First-principles data

Task: estimate the LAK on r2SCAN geometries result for the 12 Zn atoms in indium zinc oxide (amorphous, 5 In per 1 Zn) (defect-free, melt-quenched sample 7) (remark: such values missed their lab check; a learned potential made the glass).
Answer: mean absolute ⁶⁷Zn NQCC (C_Q) over all Zn nuclei 21.7 MHz, ⟨abs(C_Q)⟩ of ⁶⁷Zn over the 8 sites with 4 Zn–O bonds each 22.1 MHz and ⟨abs(C_Q)⟩ of ⁶⁷Zn over the 4 sites with 5 Zn–O bonds each 20.8 MHz